Task: estimate the DFT-PBEsol result for the (110) surface of Ti2NbSb (P4/mmm) (7.3 Å film).
Answer: γ_surf 1.6 J m-2

Task: estimate the DFT-r2SCAN result for a (1 0 0) slab of VAgRb₂Se₄ (Fddd) (4.4 Å thin film).
Answer: γ_surf 0.7 J m-2

Q: What does DFT (LDA) give for an ultrathin sheet of ZrTeS₄?
A: The electron affinity χ is 5.1 eV.

Q: What does DFT-PBEsol give for Rh₄Mo (I4/mmm)?
A: The bulk modulus is 289 GPa.